Computed values

Formula  Space group  Functional  Result
V3C  Pnma, #62  r²SCAN  imaginary part of the interband dielectric function at 0.5 eV 80; imaginary part of the interband dielectric function at 0.75 eV 49; imaginary part of the interband dielectric function at 1 eV 46; imaginary part of the interband dielectric function at 1.25 eV 41; imaginary part of the interband dielectric function at 1.5 eV 35; imaginary part of the interband dielectric function at 2 eV 28
CuCo3Sc2  R-3m, #166  r²SCAN  imaginary part of the interband dielectric function at 3 eV 15; imaginary part of the interband dielectric function at 5 eV 8.1
CrW4Ta5  P4/mmm, #123  r²SCAN  imaginary part of the interband dielectric function at 3 eV 19; imaginary part of the interband dielectric function at 5 eV 21
InCu6O8Cl  Fm-3m, #225  r²SCAN  imaginary part of the interband dielectric function at 0.5 eV 16; imaginary part of the interband dielectric function at 0.75 eV 9.3; imaginary part of the interband dielectric function at 1 eV 5.6; imaginary part of the interband dielectric function at 1.25 eV 3.1; imaginary part of the interband dielectric function at 1.5 eV 3.5; imaginary part of the interband dielectric function at 2 eV 5.9
SnZnSc2  P4/mmm, #123  r²SCAN  imaginary part of the interband dielectric function at 3 eV 15; imaginary part of the interband dielectric function at 5 eV 11
Sc2Sb  I4/mmm, #139  r²SCAN  imaginary part of the interband dielectric function at 3 eV 15; imaginary part of the interband dielectric function at 5 eV 8.3
MgNiZn  Imma  r²SCAN  imaginary part of the interband dielectric function at 3 eV 17; imaginary part of the interband dielectric function at 5 eV 5.3
Sc5ZrRu6  Immm  r²SCAN  imaginary part of the interband dielectric function at 3 eV 14; imaginary part of the interband dielectric function at 5 eV 12
Cu2PdSr2  C2/m, #12  r²SCAN  imaginary part of the interband dielectric function at 0.5 eV 50; imaginary part of the interband dielectric function at 0.75 eV 31; imaginary part of the interband dielectric function at 1 eV 23; imaginary part of the interband dielectric function at 1.25 eV 17; imaginary part of the interband dielectric function at 1.5 eV 13; imaginary part of the interband dielectric function at 2 eV 11
AlAgBa2  P2_1/m, #11  r²SCAN  imaginary part of the interband dielectric function at 0.5 eV 50; imaginary part of the interband dielectric function at 0.75 eV 36; imaginary part of the interband dielectric function at 1 eV 22; imaginary part of the interband dielectric function at 1.25 eV 20; imaginary part of the interband dielectric function at 1.5 eV 18; imaginary part of the interband dielectric function at 2 eV 14
PdMgSi2  P2_1/m, #11  r²SCAN  imaginary part of the interband dielectric function at 0.5 eV 14; imaginary part of the interband dielectric function at 0.75 eV 15; imaginary part of the interband dielectric function at 1 eV 15; imaginary part of the interband dielectric function at 1.25 eV 12; imaginary part of the interband dielectric function at 1.5 eV 12; imaginary part of the interband dielectric function at 2 eV 15
Ga2ZnSrSi  Imm2, #44  r²SCAN  imaginary part of the interband dielectric function at 3 eV 22; imaginary part of the interband dielectric function at 5 eV 6.3
CuFeHf2  Fm-3m, #225  r²SCAN  imaginary part of the interband dielectric function at 3 eV 11; imaginary part of the interband dielectric function at 5 eV 11
Cu3PdSc4  P4/mmm, #123  r²SCAN  imaginary part of the interband dielectric function at 3 eV 6.9; imaginary part of the interband dielectric function at 5 eV 9.7
BiCu4P10  R3m, #160  r²SCAN  imaginary part of the interband dielectric function at 3 eV 16; imaginary part of the interband dielectric function at 5 eV 11
Pt2HfSr  P4/mmm, #123  r²SCAN  imaginary part of the interband dielectric function at 3 eV 8.6; imaginary part of the interband dielectric function at 5 eV 9.8
Ni8MgLa3  R3m, #160  r²SCAN  imaginary part of the interband dielectric function at 3 eV 17; imaginary part of the interband dielectric function at 5 eV 9.6
Zn14AgSc  Amm2, #38  r²SCAN  imaginary part of the interband dielectric function at 3 eV 12; imaginary part of the interband dielectric function at 5 eV 3.0
Ba2RuIrGa6  Fm-3m  r²SCAN  imaginary part of the interband dielectric function at 0.5 eV 14; imaginary part of the interband dielectric function at 0.75 eV 16; imaginary part of the interband dielectric function at 1 eV 14; imaginary part of the interband dielectric function at 1.25 eV 14; imaginary part of the interband dielectric function at 1.5 eV 10; imaginary part of the interband dielectric function at 2 eV 15
RuMo  Cmmm, #65  r²SCAN  imaginary part of the interband dielectric function at 3 eV 35; imaginary part of the interband dielectric function at 5 eV 14
Ni3Y2Ge4  Cmce, #64  r²SCAN  imaginary part of the interband dielectric function at 0.5 eV 78; imaginary part of the interband dielectric function at 0.75 eV 47; imaginary part of the interband dielectric function at 1 eV 36; imaginary part of the interband dielectric function at 1.25 eV 31; imaginary part of the interband dielectric function at 1.5 eV 25; imaginary part of the interband dielectric function at 2 eV 19
AuNbTa2  Cmmm, #65  r²SCAN  imaginary part of the interband dielectric function at 0.5 eV 76; imaginary part of the interband dielectric function at 0.75 eV 65; imaginary part of the interband dielectric function at 1 eV 55; imaginary part of the interband dielectric function at 1.25 eV 41; imaginary part of the interband dielectric function at 1.5 eV 32; imaginary part of the interband dielectric function at 2 eV 20
Cu4Ni2Y3  C2/m, #12  r²SCAN  imaginary part of the interband dielectric function at 3 eV 10; imaginary part of the interband dielectric function at 5 eV 4.5
Ti2Co2PdAl5  P4/mbm  r²SCAN  imaginary part of the interband dielectric function at 3 eV 15; imaginary part of the interband dielectric function at 5 eV 9.4